crystal, case, functional, remark, "infrared intensity (per cell, field normal to the surface) [km/mol]"
α-cristobalite SiO₂(101) slab bearing 4.9 single silanols (≡Si-OH) per square nanometer of surface, "band of the bend of OH bonded to Si (2 modes per cell) at the reacting site before the step Y-O-H* + HfCl4 → Y-O-HfCl3* + HCl (earlier: YCp3 binds at O-H and loses Cp as CpH, then H2O replaces the grafted group's Cp with OH, releasing CpH (twice)), slab model with a cell area of 1.6 nm²", r2SCAN+rVV10, "not checked against measurements; one OH had gained or lost an atom beforehand, which the equation doesn't show; noisy force constants", 46